First-principles data

| Formula | Symmetry | Case | Functional | Remark | Result |
|---|---|---|---|---|---|
| InRhO3 | Pnma | holes | r2SCAN with spin–orbit coupling | The undoped crystal's own electrons and holes change the coefficient by 10 μV/K or more up to 10¹⁹ per cm³ at 900 K, and the second set's often at heavier doping and lower temperature too. Those values, of which some even have their sign reversed, hang on the gap, and on giving electrons and holes the same relaxation time. r2SCAN usually makes a gap too narrow. HSE06 gives these bands a gap of 2.17 eV | thermoelectric power at 900 K and a carrier density of 1e+18 cm⁻³ -83 uV/K; thermoelectric power at 900 K and a carrier density of 1e+19 cm⁻³ 529 uV/K; thermoelectric power at 900 K and a carrier density of 1e+20 cm⁻³ 430 uV/K; thermoelectric power at 900 K and a carrier density of 1e+21 cm⁻³ 235 uV/K |
| rock-salt lanthanum monoantimonide | Fm-3m | holes in the valence band | r2SCAN with spin–orbit coupling | The undoped crystal's own electrons and holes change the coefficient by 10 μV/K or more up to 10²⁰ per cm³ at 300 K, up to 10²⁰ at 600 K and up to 10²⁰ at 900 K, and the second set's often at heavier doping and lower temperature too. Those values, of which some even have their sign reversed, hang on the overlap, and on giving electrons and holes the same relaxation time. r2SCAN can close a real gap. HSE06 gives these bands no gap | thermoelectric power at 900 K and a carrier density of 1e+18 cm⁻³ -25 uV/K; thermoelectric power at 900 K and a carrier density of 1e+19 cm⁻³ -24 uV/K; thermoelectric power at 900 K and a carrier density of 1e+20 cm⁻³ -7 uV/K; thermoelectric power at 900 K and a carrier density of 1e+21 cm⁻³ 88 uV/K |
| cinnabar-type mercury(II) selenide | - | n-type conduction | HSE06 with spin–orbit coupling | - | thermoelectric power at 900 K and a carrier density of 1e+18 cm⁻³ -524 uV/K; thermoelectric power at 900 K and a carrier density of 1e+19 cm⁻³ -327 uV/K; thermoelectric power at 900 K and a carrier density of 1e+20 cm⁻³ -145 uV/K |
| V2O5 | P21/c | electrons | HSE06 with spin–orbit coupling | - | thermoelectric power at 900 K and a carrier density of 1e+18 cm⁻³ -737 uV/K; thermoelectric power at 900 K and a carrier density of 1e+19 cm⁻³ -539 uV/K; thermoelectric power at 900 K and a carrier density of 1e+20 cm⁻³ -344 uV/K; thermoelectric power at 900 K and a carrier density of 1e+21 cm⁻³ -167 uV/K |